When the aqueous cleavage of the Si-O bond of SiF3-OSiF3 (a cluster model of SiO2) by water (helped by H3PO4) (3 further explicit waters, etchant at 1 mol/L, associative path) is calculated with ωB97M-V/SMD//B3LYP-D4 (remark: this method missed its lab check; in ωB97M-V/SMD it lies below a neighboring minimum, so is no barrier from that side), the Gibbs free energy change from the isolated reactants to the second transition state (involving 2 H transfers) at 25 °C is -2.0 kJ mol⁻¹.